crystal  space group  method  remark  net spin moment [μ_B/atom]
TiNiCo₄  F4̄3m  DFT (r2SCAN)  doubtful  1.04